Calculated properties

1. low-density a-InGaZnO4 model with ρ = 5.24 g·cm⁻³, In atom (bonded to 5 O at 2.06 to 2.25 Å), non-defective cell, melt-quench realization 7: HSE06 on r2SCAN geometries (remark: such values missed their lab check, which had only other elements; a learned potential made the glass) ¹¹⁵In NMR quadrupolar coupling parameter C_Q 195 MHz